DFT results

ordered W0.25Mo0.75S2 (P-6m2), neutral tungsten self-interstitial, pure-element reservoirs, 48-atom supercell by optB86b-vdW (remark: doubtful: it includes the strain energy of another functional's geometry) → formation energy 5.56 eV
RbK2AuO (P4/mmm) by DFT-PBEsol → volume 29.4 Å³/atom
MgSnO3 (C2/m), (001) surface, 18.1 Å film by DFT-PBEsol → electron affinity 5.15 eV
β-MoGe2 (I4/mmm), (001) surface, 4.1 Å film by DFT-PBE → work function 4.57 eV
RuIr intermetallic (P-3m1), (0001) slab, film thickness 8.6 Å by DFT-PBEsol → calculated band gap 0.00 eV
wurtzite AlAs (P63mc), neutral As vacancy, 36-atom cell, As-rich by DFT-PBEsol → formation energy 3.68 eV
L12 Ag3Mg (111), film thickness 7.1 Å by WC → density of states within about 0.2 eV of the Fermi level 0.433 states/eV per atom
InGaS2 (P-6m2), Zn substituting for Ga, 1 in 8 by PBE+D3(BJ) (remark: doubtful: the moment doesn't fit the electron count, so bands are partly filled on this k-mesh) → net spin moment of the cell 0.556 μB, largest spin moment on one atom 0.033 μB
tungsten molybdenum nitride (W2MoN3) (P-6m2), neutral molybdenum vacancy, 24-atom supercell by DFT-PBEsol → density of states within about 0.4 eV of the Fermi level 0.450 states/eV per atom
ordered Sn0.1875Si0.1875Ge0.625 (Imm2), neutral germanium antisite on the tin site (next to 2 Ge and 2 Si), pure-element reservoirs, 32-atom supercell by MACE-MPA-0 (machine-learned potential) → formation energy -0.10 eV
ScAg2 intermetallic, thin film exposing the (001) face, ca. 14 Å thick, outermost silver exchanged for gold by DFT-PBE → mean distance to the nearest neighbour 2.873 Å, height between the outermost atoms 11.74 Å, distance from a replaced site to the nearest atom of the rest of the film 2.841 Å
InGaSSe (R3m), sheet, 2 layers by PBE+D3 → calculated band gap 1.22 eV
SbNbS4 (P-6m2), W substituting for Nb, 25% W by PBE+D3(BJ) (remark: doubtful) → density of states within about 0.4 eV of the Fermi level 0.479 states/eV per atom
w-AlN (10-10), film thickness 16.3 Å by r2SCAN+D3(BJ) → ionization energy 5.80 eV; vs experiment: AlN (P63mc): ionisation energy 9.5 eV (air-exposed epitaxial film, unchanged after sputter and anneal, synchrotron ARUPS)
hcp La (0001) (P63/mmc), film thickness 8.9 Å by rev-vdW-DF2 → work function 3.32 eV; vs experiment: La (A3 (hexagonal), P63/mmc): work function 3.3 eV (thermionic emission)
HfReSi (P31m) by DFT (r2SCAN) → density of states within about 0.4 eV of the Fermi level 0.253 states/eV per atom